DFT results

Si8C5Ge3 [Cm]
functional: PET-OMat-S (machine-learned potential)
average volume per atom: 14 A^3/atom